Computed values

* BiTh3O2N2 (space group P-4m2, #115): r2SCAN meta-GGA calculated density 9.94 g/cm3, energy relative to competing phases 52 meV per atom, cohesive energy (E_coh) 7.02 eV/atom, D(EF) 0.09 per eV per atom